Calculated properties

Within r2SCAN+rVV10, an S atom (bonded to 3 Ru of the surface) of reacted COS (split into CO (on Ru) and S (on Ru)) on pristine ruthenium (0001) substrate (coverage 0.99 per nm²) (remark: other products may be lower) is found to have a r(S_ads–Ru_surf) of 2.30 angstrom and a Δz above the uppermost heavy atom of the adsorbate-free surface of 1.7 angstrom.